Calculations on a Ga-vacancy complex (Ga_Si–V_Si) in diamond cubic silicon (space group No. 227) (total magnetic moment 0 μB for q = +1 and 1 μB for q = 0) with r2SCAN meta-GGA (remark: this method missed its lab check) yield a transition level above valence band (+1/0) of 0.10 eV and a transition level below conduction band (+1/0) of 0.67 eV.

Calculations on Co_Se defect in a free-standing 2H-WSe2 monolayer with rev-vdW-DF2 (remark: such values missed their lab check) yield a transition level above valence band (+1/0) of -0.12 eV, a transition level below conduction band (+1/0) of 1.72 eV, a transition level relative to the vacuum level (+1/0) of -5.44 eV, a transition level above valence band (0/-1) of 1.49 eV, a transition level below conduction band (0/-1) of 0.11 eV and a transition level relative to the vacuum level (0/-1) of -3.82 eV.

With HSE06 hybrid DFT, we obtain for Cu_S defect in a free-standing 2H-MoS2 monolayer (remark: such values missed their lab check) a transition level above valence band (+1/0) of 0.75 eV, a transition level below conduction band (+1/0) of 1.47 eV, a transition level relative to the vacuum level (+1/0) of -5.62 eV, a transition level above valence band (0/-1) of 1.70 eV, a transition level below conduction band (0/-1) of 0.52 eV and a transition level relative to the vacuum level (0/-1) of -4.67 eV.

Calculations on the Zn–Zn complex (Zn_Ga–Zn_Ga) in IGZO (space group No. 10) (cation-ordered structure, lowest-energy configuration for each charge state) with DD-r²SCAN (remark: not checked against measurements) yield a transition level above valence band (+1/0) of 0.56 eV, a pressure coefficient of the transition level's height above the valence band (+1/0) of -21 meV/GPa and a pressure coefficient of the transition level's depth below the conduction band (+1/0) of 44 meV/GPa.

Calculations on As substituting for O (As_O) in monoclinic hafnium oxide (space group No. 14) (at the 4e position, surrounded by 3 hafnium and 1 oxygen atoms averaging 2.19 Å away) with r²SCAN with HSE06 band edges (remark: an unsure finite-size correction; the host's gap may be too narrow; this method missed its lab check) yield a transition level above valence band (+5/+3) of 1.84 eV and a transition level below conduction band (+5/+3) of 3.85 eV.

With r2SCAN meta-GGA, we obtain for N_O in amorphous In-Ga-Zn-O (In:Ga:Zn = 5:1:6) (at an O site with original Zn–O bond lengths of 1.91, 1.93, 1.94 and 1.98 Å) (remark: a learned potential made the glass; not checked against measurements, and a related check on crystals missed; one site in one model) a transition level above valence band (+1/-1) of 0.34 eV.

With r2SCAN meta-GGA, we obtain for oxygen interstitial defect in a-In-Zn-O, In/Zn = 1/5 (where at net charge 0 the defect is a peroxide dumbbell, its two O ends bound to Zn at 1.99/2.01/2.30 Å and 1.96/2.05 Å respectively) (remark: a learned potential made the glass; not checked against measurements, and a related check on crystals missed; one site in one model; in a larger cell the conduction band may take its electrons) a transition level above valence band (0/-2) of 0.64 eV.

With r²SCAN with HSE06 band edges, we obtain for Ru substituting for Zr (Ru_Zr) in zirconia (space group No. 137) (remark: less sure for a partly filled d or f shell; the host's gap may be too narrow) a transition level above valence band (+4/+2) of 1.33 eV, a transition level below conduction band (+4/+2) of 4.38 eV, a transition level above valence band (+2/+1) of 1.52 eV, a transition level below conduction band (+2/+1) of 4.19 eV, a transition level above valence band (+1/0) of 2.58 eV and a transition level below conduction band (+1/0) of 3.13 eV.

With DD-r²SCAN, we obtain for Pt substituting for Si (Pt_Si) in alpha-quartz silica (total magnetic moment 2 μB for q = 0 and 1 μB for q = -1) a transition level above valence band (0/-1) of 4.72 eV and a transition level below conduction band (0/-1) of 5.86 eV.

Calculations on P on B's site in free-standing monolayer h-BN with HSE06 hybrid DFT (remark: such values missed their lab check) yield a transition level above valence band (+1/0) of 0.52 eV and a transition level relative to the vacuum level (+1/0) of -6.04 eV.

Calculations on an adatom of O on free-standing monolayer GeS (puckered) with dielectric-dependent range-separated hybrid r²SCAN (remark: one charge is never the lowest in HSE06 (negative U); an unsure charge correction; such values missed their lab check) yield a transition level above valence band (-1/-2) of 2.40 eV, a transition level below conduction band (-1/-2) of 1.06 eV and a transition level relative to the vacuum level (-1/-2) of -3.74 eV.

Calculations on S substituting for N (S_N) in β-silicon nitride (N site type: 3 × Si at mean 1.73 Å, spin polarization 0 μB at q = +1 and 1 μB at q = 0) with r2SCAN meta-GGA (remark: one charge is never the lowest (negative U); this method missed its lab check) yield a transition level above valence band (+1/0) of 3.46 eV and a transition level below conduction band (+1/0) of 1.52 eV.

Calculations on Ru substituting for Si (Ru_Si) in 3C-silicon carbide (space group No. 216) with G0W0@r²SCAN + r²SCAN relaxation energies (remark: less sure for a partly filled d or f shell; not converged with the cell's size; not checked against measurements) yield a transition level above valence band (+1/0) of 1.09 eV.

With HSE06 hybrid DFT, we obtain for Si_int inside the layer in free-standing MoSi2N4 monolayer (remark: such values missed their lab check) a transition level above valence band (+2/+1) of -0.40 eV, a transition level below conduction band (+2/+1) of 2.68 eV and a transition level relative to the vacuum level (+2/+1) of -6.19 eV.

Calculations on Nb-doped 2H-MoTe2 monolayer (free-standing) with Nb replacing Mo and a neighbouring adsorbed H atom with dielectric-dependent range-separated hybrid r²SCAN (remark: the same atoms are lower as another defect; such values missed their lab check) yield a transition level above valence band (+1/0) of 0.10 eV, a transition level below conduction band (+1/0) of 1.80 eV and a transition level relative to the vacuum level (+1/0) of -5.30 eV.

With DD-r²SCAN, we obtain for Ga substituting for Hf (Ga_Hf) in HZO (space group No. 7) (total magnetic moment 1 μB for q = 0 and 0 μB for q = -1) (remark: the same atoms are lower as another defect) a transition level above valence band (0/-1) of 1.31 eV and a transition level below conduction band (0/-1) of 5.03 eV.

Calculations on a single In interstitial in amorphous sp² BN (lowest-energy site per supercell, averaged over supercells) with HSE06 on r²SCAN geometries (remark: not checked against measurements; the glass is a bond-switching model; charge or spin leaves the guest in some cells; inside a band) yield a transition level above valence band (+2/+1) of -0.18 eV.

With DD-PBE0 on r²SCAN geometries, we obtain for an added Ru atom in a-In2O3 (lowest-energy site per supercell, averaged over supercells) (remark: not checked against measurements; a learned potential made the glass; charge or spin leaves the guest in some cells; an electronic state is unsure; inside a band) a transition level above valence band (0/-1) of 3.78 eV.

With r²SCAN with HSE06 band edges, we obtain for interstitial H (H_i) in trigonal yttrium oxyfluoride (remark: a lower state may be missing; the host's gap may be too narrow) a transition level above valence band (+1/-1) of 3.88 eV and a transition level below conduction band (+1/-1) of 2.76 eV.

With G0W0@r²SCAN + r²SCAN relaxation energies, we obtain for interstitial Mo (Mo_i) in zircon-type hafnium silicate (remark: a lower state may be missing; less sure for a partly filled d or f shell; the host's gap may be too narrow; not converged with the cell's size; not checked against measurements) a transition level above valence band (+1/0) of 5.42 eV, a transition level above valence band (0/-2) of 6.18 eV and a transition level above valence band (-2/-4) of 6.92 eV.

Calculations on interstitial C in zinc-blende SiGe (space group F-43m) (an ordered alloy, in its lowest form at each charge) with HSE06 hybrid DFT (remark: not checked against measurements) yield a transition level above valence band (+1/0) of 0.25 eV, a pressure coefficient of the transition level's height above the valence band (+1/0) of -10 meV/GPa and a pressure coefficient of the transition level's depth below the conduction band (+1/0) of -8 meV/GPa.

Calculations on Li on Si's site in Si2ON2 (space group Cmc21) with r²SCAN with HSE06 band edges (remark: an unsure finite-size correction; the host's gap may be too narrow; the carriers probably lie mostly on the host's atoms) yield a transition level above valence band (+3/+1) of 0.72 eV and a transition level below conduction band (+3/+1) of 5.89 eV.

Calculations on N on Ga's site in wurtzite GaN (space group P63mc) (net spin 1 μB at charge +1 and 0 μB at charge 0) with HISS (remark: this method missed its lab check) yield a transition level above valence band (+1/0) of 2.21 eV and a transition level below conduction band (+1/0) of 1.85 eV.

With DD-r²SCAN, we obtain for Co on Al's site in alpha-Al2O3 (space group R-3c) (in its lowest form at each charge) (remark: not checked against measurements) a transition level above valence band (0/-1) of 3.83 eV, a pressure coefficient of the transition level's height above the valence band (0/-1) of 33 meV/GPa and a pressure coefficient of the transition level's depth below the conduction band (0/-1) of 17 meV/GPa.